Calculated properties

crystal, symmetry, functional, result
NaInS, P4/nmm, r²SCAN, volume 24.7 Å3/atom
Cs2Fe2AsP, P4mm, r²SCAN, ρ 3.85 g cm⁻³; signed distance to the hull of all other phases (positive above) 42 meV atom⁻¹; cohesive energy 3.22 eV per atom; total density of states (TDOS) at EF 0.66 per eV per atom
ZrTiGe, I4/mmm, r²SCAN, ρ 6.41 g cm⁻³; signed distance to the hull of all other phases (positive above) -38 meV atom⁻¹; cohesive energy 5.58 eV per atom; total density of states (TDOS) at EF 0.45 per eV per atom
CaZrF6, Cmme, r²SCAN, magnetization M 0.00 μB/atom
RbCaFe4P4, P4/mmm, "PBEsol+DMFT at 600 K with a fixed double counting, paramagnetic", DMFT bandgap Eg in the PM phase 0.0 eV; mass enhancement m*/m from DFT+DMFT 1.7; DMFT Sommerfeld coefficient Cel/T per formula unit 29.8 mJ/(mol K²); max. local √⟨m_z²⟩ (DMFT) 1.84 μ_B; largest long-lived local moment along one axis in paramagnetic DMFT 0.5 μ_B
Lu2Rh9B6, P6/mmm, r²SCAN, E_form -0.67 eV per atom
HB3O5, Pca21, r²SCAN, ρ 2.90 g cm⁻³; signed distance to the hull of all other phases (positive above) 29 meV atom⁻¹; cohesive energy 6.18 eV per atom
gadolinium oxyhydroxide, P212121, r²SCAN, E_form -2.77 eV per atom
Y3Ni13B2, P6/mmm, r²SCAN, calculated band gap Eg 0.00 eV
FeSc2AlO6, P-6m2, r2SCAN+U, magnetization allowing for noncollinear spins 0.00 T; m_net per magnetic atom (spins free to rotate) 0.00 μ_B
RuBe4Si, F-43m, r²SCAN, magnetization M 0.00 μB/atom
Np2Ir2Si, I4/mmm, r²SCAN, ρ 14.84 g cm⁻³; signed distance to the hull of all other phases (positive above) 514 meV atom⁻¹; cohesive energy 5.86 eV per atom; total density of states (TDOS) at EF 0.49 per eV per atom
BC2N, R3m, HSE06, E_form -0.42 eV per atom
CoMn2ReO6, P-1, r2SCAN+U, calculated Eg^dir 0.37 eV
BeMnSiTe4, I-4, r2SCAN+rVV10, calculated band gap Eg 1.19 eV
SrCaMn4N4, P-3m1, r2SCAN+rVV10, E_form -0.74 eV per atom